* NaLi₂NbSi₄O₁₂ in P2₁: r²SCAN crystal density 3.19 g/cm³, energy relative to competing phases 14 meV/atom, crystal binding energy relative to isolated atoms 6.03 eV/atom
* LiB4N4 in C2/m: r2SCAN+rVV10 crystal density 2.19 g/cm³, energy relative to competing phases 25 meV/atom, crystal binding energy relative to isolated atoms 6.36 eV/atom, electronic density of states at the Fermi level N(E_F) 0.04 per eV per atom
* PbCu₁₆Zn₈Si₇Te₃₂ in P-42m: HSEsol crystal density 5.90 g/cm³, energy relative to competing phases 10 meV/atom
* vanadyl arsenate (VO(AsO₄)) in P4₂/mbc: r2SCAN+rVV10 crystal density 3.73 g/cm³, energy relative to competing phases 33 meV/atom, crystal binding energy relative to isolated atoms 5.05 eV/atom
* BaYS₂ (barium yttrium sulfide) in R-3m: GGA-PBEsol crystal density 4.85 g/cm³, energy relative to competing phases 5 meV/atom, electronic density of states at the Fermi level N(E_F) 0.36 per eV per atom
* MgBe₂Se₃ (magnesium beryllium selenide) in Imm2: r2SCAN+rVV10 crystal density 3.92 g/cm³, energy relative to competing phases 54 meV/atom, crystal binding energy relative to isolated atoms 4.01 eV/atom
* Ag₂In₂Te₃Se in C2: r2SCAN+rVV10 crystal density 5.90 g/cm³, energy relative to competing phases 6 meV/atom, crystal binding energy relative to isolated atoms 3.09 eV/atom
* Ba₂ZrNbO₆ (barium zirconium niobium oxide) in R3: r²SCAN crystal density 6.10 g/cm³, energy relative to competing phases 76 meV/atom, crystal binding energy relative to isolated atoms 6.60 eV/atom
* Nd-Mg compound Nd₆Mg₂₃ in Fm-3m: r²SCAN crystal density 3.16 g/cm³, energy relative to competing phases 24 meV/atom, electronic density of states at the Fermi level N(E_F) 0.68 per eV per atom
* ScGaS₃ (scandium gallium sulfide) in C2/c: r²SCAN crystal density 3.29 g/cm³, energy relative to competing phases 28 meV/atom, crystal binding energy relative to isolated atoms 4.62 eV/atom
* SrZn15SeS15 in Pmn21: r2SCANh crystal density 4.12 g/cm³, energy relative to competing phases 37 meV/atom
* PtSi2 in Pa-3: r²SCAN crystal density 8.20 g/cm³, energy relative to competing phases 202 meV/atom, crystal binding energy relative to isolated atoms 5.26 eV/atom, electronic density of states at the Fermi level N(E_F) 0.52 per eV per atom
* V₂W₃O₁₄ (vanadium tungsten oxide) in R-3m: r2SCAN+U+rVV10 crystal density 5.58 g/cm³
* silver bismuth sulfide (AgBiS₂) in Fd-3m: r2SCAN+rVV10 crystal density 7.20 g/cm³, energy relative to competing phases 5 meV/atom, crystal binding energy relative to isolated atoms 3.28 eV/atom; vs measured: AgBiS2 (matildite, P-3m1): density 6.9 g/cm³ (measured density)
* K₁₃Sc₂₄S₄₀ (potassium scandium sulfide) in P3m1: r2SCAN+rVV10 crystal density 2.75 g/cm³, energy relative to competing phases 36 meV/atom, electronic density of states at the Fermi level N(E_F) 0.18 per eV per atom
* LaZnPO in P4/nmm: r²SCAN crystal density 5.75 g/cm³, energy relative to competing phases -111 meV/atom, crystal binding energy relative to isolated atoms 5.00 eV/atom